{"compound": "KScO2", "space_group": "P63/mmc", "method": "mBJ", "median of the energy distribution of optical transitions [eV]": 8.857}
{"compound": "Ba2La4FeCo", "space_group": "R3m", "system": "1 + 1 superlattice", "method": "LDA", "electronic DOS in a window of about ±0.4 eV centered on the Fermi energy [states/eV per atom]": 1.181}
{"compound": "Ag2AlGaS4", "space_group": "P3m1", "system": "superlattice, 3/3 stacking", "method": "HSE06", "formation energy [eV/atom]": -0.7}
{"compound": "CdHgTe2", "space_group": "P3m1", "system": "superlattice, 3/3 stacking", "method": "HSE06", "mean atomic volume [Å3/atom]": 35}
{"compound": "MoWAl10", "space_group": "P321", "system": "2 + 2 superlattice", "method": "HSE06", "mean atomic volume [Å3/atom]": 15}
{"compound": "AlSb", "space_group": "P42/mnm", "method": "sX-LDA", "onset of the high-absorption region (α ≥ 10/μm) [eV]": 2.450, "589 nm reflectivity [%]": 34.80, "real part of the complex refractive index at 589 nm": 3.873, "extinction coefficient at 589 nm": 0.122, "real part of the complex refractive index at 193 nm": 0.773, "extinction coefficient at 193 nm": 2.388, "measured": "AlSb (F-43m): refractive index 3.4 (approximate)"}
{"compound": "Ir3PtNi2", "space_group": "P3m1", "method": "PBEsol", "mean atomic volume [Å3/atom]": 13}
{"compound": "Ba2Mg4CoPt", "space_group": "Amm2", "system": "superlattice, 1/1 stacking", "method": "PBEsol+DMFT", "maximum long-time d-shell magnetic moment in the paramagnetic phase [Bohr magnetons]": 0.499, "max. instantaneous d moment [Bohr magnetons]": 1.303, "quasiparticle mass renormalization": 1.391}
{"compound": "WCo4Cu", "space_group": "F-43m", "method": "r2SCAN", "remark": "doubtful: a missing or small moment may come from starting with too little spin, or none", "crystallographic density Dx [g/cm3]": 11.93, "average nearest-neighbour interatomic distance [Å]": 2.403, "lattice parameter along the a axis [Å]": 6.454, "avg. distance from W to its 16 NNs [Å]": 2.707}
{"compound": "Mo2W2Ir2PtAg", "space_group": "Pmm2", "system": "superlattice, 1/1 stacking", "method": "PBEsol", "electronic DOS in a window of about ±0.4 eV centered on the Fermi energy [states/eV per atom]": 0.565}
{"compound": "SrAt2", "space_group": "P-3m1", "method": "HSE06+D3", "lattice parameter along the a axis [Å]": 4.849, "lattice constant c [Å]": 7.366, "crystallographic density Dx [g/cm3]": 5.619, "average nearest-neighbour interatomic distance [Å]": 3.381, "avg. distance from Sr to its 6 NNs [Å]": 3.381}
{"compound": "SnGeSi2C2", "space_group": "I-4m2", "system": "superlattice, 1/1 stacking", "method": "vdW-DF2", "formation energy [eV/atom]": 0.5}
{"compound": "AgGaSeS", "space_group": "Pmm2", "system": "1 + 1 superlattice", "method": "PBEsol", "mean atomic volume [Å3/atom]": 23}
{"compound": "Pd6SeS", "space_group": "Amm2", "system": "1 + 1 superlattice", "method": "PET-MAD-S 1.6 (machine-learned potential)", "formation energy [eV/atom]": -0.2}
{"compound": "Cu3Ag3Sn2", "space_group": "P21/m", "system": "superlattice, 2/2 stacking", "method": "HSE06", "remark": "doubtful: it includes the strain energy of another functional's geometry", "formation energy [eV/atom]": 0.0}
{"compound": "PdAg2Au2", "space_group": "Pmmm", "system": "superlattice, 1/1 stacking", "method": "HSE06", "calculated band gap Eg [eV]": 0.0}
{"compound": "Co2NiAl", "space_group": "Fm-3m", "method": "r2SCAN", "remark": "doubtful: it includes the strain energy of another functional's geometry", "formation energy [eV/atom]": -0.2}
{"compound": "CrCoSi", "space_group": "P63/mmc", "method": "LDA", "total magnetic moment per atom [Bohr magnetons per atom]": 0.0}
{"compound": "Ca2La2Zn2Al", "space_group": "R-3m", "system": "superlattice, 2/2 stacking", "method": "PBEsol", "mean atomic volume [Å3/atom]": 27}
{"compound": "Y2NiRh", "space_group": "Pmmn", "system": "superlattice, 2/2 stacking", "method": "SevenNet-0 (machine-learned potential)", "formation energy [eV/atom]": -0.6}
{"compound": "ZrO2", "space_group": "P42/nmc", "method": "PBEsol+SOC", "remark": "doubtful", "hole effective mass (harmonic mean over directions) [m0]": 1.542}
{"compound": "Co3Pt", "space_group": "Pmmn", "method": "WC", "electronic DOS in a window of about ±0.4 eV centered on the Fermi energy [states/eV per atom]": 0.889, "DOS spin polarization near EF [%]": -48.72, "max. atomic spin moment ms [Bohr magnetons]": 1.732}
{"compound": "Cs2BiSbTe4", "space_group": "Pm", "system": "superlattice, 2/2 stacking", "method": "PBEsol", "mean atomic volume [Å3/atom]": 39}
{"compound": "SnSeS", "space_group": "Pc", "system": "superlattice, 2/2 stacking", "method": "r2SCAN", "mean atomic volume [Å3/atom]": 31}